Ni2AlSi in P63/mmc, pair: Al Si by PET-OMATPES, in a cluster expansion on structures that the potential relaxed and DFT didn't (remark: or higher) -> complete disordering temperature (MLIP-based cluster expansion) 4000 K